Computed values

When nickel metasilicate [P2₁/c] is calculated with r²SCAN, the B0 is 127 GPa.

We ran r²SCAN on Ca₃GaAs₃ [Pnma] and found that its formation energy is -1.20 eV atom⁻¹.

When Ac₄Mg₇Ge₆ [C2/m] is calculated with r²SCAN, the maximum on-site magnetic moment is 0.10 Bohr magnetons, the saturation magnetization is 0.03 T and the Fermi-level spin polarization magnitude is 29 %.

When Ca₂Al₂Ge₂Te [P3m1] (elements: metals) is calculated with r²SCAN, the minimum swap energy ΔE_swap over pairs of unlike atoms is 2.20 eV.